The (01-12) surface plane of rhombohedral Ba$_{3}$Mn$_{2}$PtO$_{9}$ (space group R-3m, #166) (terminated by half a plane of O over Ba, from the bulk band edges) was studied in DFT-HSE06, where its electron affinity χ equals 2.39 eV.